First-principles data

cleavage of Si-O in Si(OSiH<sub>3</sub>)<sub>2</sub>(OH)-OH by OH⁻ in water, Si(OSiH<sub>3</sub>)<sub>2</sub>(OH)-OH being a cluster model of SiO<sub>2</sub>, with 3 extra explicit water molecules and 1 M etchant, via an associative route by ωB97M-V/SMD//B3LYP-D4 (remark: this method missed its lab check) → contribution of the gas-phase electronic energy to Δ‡G at T = 25 °C 46.3 kJ/mol, solvation contribution to the Gibbs free energy of activation (implicit solvent, 25 °C) 6.0 kJ/mol, zero-point component ΔE<sub>ZPE</sub> of the Gibbs activation energy at 25 °C -1.1 kJ/mol, finite-temperature enthalpy correction to the Gibbs free energy barrier (without ZPVE) at 25 °C -2.9 kJ/mol, -TΔS term in the Gibbs free energy barrier at 25 °C 7.7 kJ/mol
the aqueous cleavage of the Si-Ge bond of SiH(GeH3)(OH)-GeH3 (a cluster model of SiGe) by HF2⁻ with NH4⁺, 3 further explicit waters, etchant at 1 mol/L, its parts already together, associative path by ωB97M-V/SMD//B3LYP-D4 (remark: this method missed its lab check; ωB97M-V's barriers for Ge and SiGe are far above those from measured etch rates) → contribution of the gas-phase electronic energy to Δ‡G at T = 25 °C -25.2 kJ/mol, solvation contribution to the Gibbs free energy of activation (implicit solvent, 25 °C) 14.7 kJ/mol, zero-point component ΔE<sub>ZPE</sub> of the Gibbs activation energy at 25 °C 11.1 kJ/mol, finite-temperature enthalpy correction to the Gibbs free energy barrier (without ZPVE) at 25 °C -2.4 kJ/mol, -TΔS term in the Gibbs free energy barrier at 25 °C 58.4 kJ/mol
Si-Si cleavage by OH⁻(aq) in SiGe modeled as the Si(OH)<sub>3</sub>-Si(SiH<sub>3</sub>)(GeH<sub>3</sub>)<sub>2</sub> cluster, with 3 extra explicit water molecules and 1 M etchant, via an associative route by ωB97M-V/SMD//B3LYP-D4 (remark: this method missed its lab check) → contribution of the gas-phase electronic energy to Δ‡G at T = 25 °C 61.5 kJ/mol, solvation contribution to the Gibbs free energy of activation (implicit solvent, 25 °C) -6.5 kJ/mol, zero-point component ΔE<sub>ZPE</sub> of the Gibbs activation energy at 25 °C -3.1 kJ/mol, finite-temperature enthalpy correction to the Gibbs free energy barrier (without ZPVE) at 25 °C -1.3 kJ/mol, -TΔS term in the Gibbs free energy barrier at 25 °C 2.4 kJ/mol
the aqueous cleavage of the Zr-O bond of ZrF3-OSi(OH)3 (a cluster model of a silicate of Zr) by OH⁻, 3 further explicit waters, etchant at 1 mol/L, hydrolysis by ωB97M-V/SMD//B3LYP-D4 (remark: this method missed its lab check; the metal has fewer neighbors than in many solids, so may react far more easily than its film; the metal may hold too few waters; ωB97M-V's barriers on metals are below measured ones; forms with a further bridge, which can be much lower, were left out) → contribution of the gas-phase electronic energy to Δ‡G at T = 25 °C 16.6 kJ/mol, solvation contribution to the Gibbs free energy of activation (implicit solvent, 25 °C) 38.2 kJ/mol, zero-point component ΔE<sub>ZPE</sub> of the Gibbs activation energy at 25 °C -6.6 kJ/mol, finite-temperature enthalpy correction to the Gibbs free energy barrier (without ZPVE) at 25 °C 0.5 kJ/mol, -TΔS term in the Gibbs free energy barrier at 25 °C -2.3 kJ/mol